r2SCAN gives Co5Al4Si6 [R-3m] an energy of formation of -0.3 eV per atom.
r2SCAN predicts that Ag2ZrO4 [I41/a] has an energy of formation of -1.6 eV per atom.
r2SCAN+rVV10 gives Rb4Sc3O6 [P-62m] an energy of formation of -2.7 eV per atom.
r2SCAN+rVV10 gives BaAg2Se2 [I4/mmm] an energy of formation of -1.0 eV per atom.
HSEsol gives AgIn23Sb8S48 [Pm] an energy of formation of -0.5 eV per atom.
r2SCAN gives NdNiGe [Pnma] an energy of formation of -0.7 eV per atom.
r2SCAN gives Ni5Pd7 [C2/m] an energy of formation of 0.0 eV per atom.
r2SCAN gives Ni6IrZn3Ga2 [P1] an energy of formation of -0.3 eV per atom.
r2SCAN gives ZrFe2Si2 [I4/mmm] an energy of formation of -0.6 eV per atom.
r2SCAN+rVV10 predicts that Gd2IrTe [Pnma] has an energy of formation of -1.2 eV per atom.
r2SCANh predicts that Zn4Be12PoSe15 [R3m] (no spin) has an energy of formation of -0.9 eV per atom.
r2SCAN gives Na3SbO [P-1] an energy of formation of -1.0 eV per atom.
r2SCAN gives MgRh2Ga [P4/mmm] an energy of formation of -0.7 eV per atom.
r2SCAN+rVV10 predicts that AgBe2AlTe4 [I-42m] has an energy of formation of -0.4 eV per atom.
HSE06 predicts that Hf2Ti9SbO24 [P2] has an energy of formation of -3.1 eV per atom.
PBEsol predicts that ScGe3 [Cmcm] has an energy of formation of -0.5 eV per atom.
rev-vdW-DF2 gives BiSeI [Pnma] an energy of formation of -0.4 eV per atom. When it is measured, the formation enthalpy is -27.2 kcal/mol (vapour pressure measurement).
r2SCAN predicts that Cd3Zn7Al4Se15 [P1] has an energy of formation of -0.9 eV per atom.
OFR2 predicts that CoRh2Zn [Fm-3m] has an energy of formation of -0.1 eV per atom.
r2SCAN predicts that Ni8O7 [R-3m] has an energy of formation of -1.0 eV per atom.
r2SCAN+U+rVV10 gives TiVO4 [C2/m] an energy of formation of -2.9 eV per atom.
r2SCAN+rVV10 gives Ag2CdSnSe2S2 [Pc] an energy of formation of -0.4 eV per atom.
r2SCAN predicts that Cs6Ga13Ge13As8 [F-43m] has an energy of formation of -0.3 eV per atom.
r2SCAN+rVV10 predicts that Ba2Cu [P63/mmc] has an energy of formation of 0.1 eV per atom.